Calculated properties

With hybrid DFT (HSE06), we obtain for the neutral Al vacancy (site 1 of 2) in Hf<sub>4</sub>Ta<sub>2</sub>Al<sub>3</sub>C<sub>3</sub> [#15] (periodic cell with 24 atoms) a D(E) averaged from about 0.4 eV below to about 0.4 eV above E<sub>F</sub> of 0.371 states/eV per atom.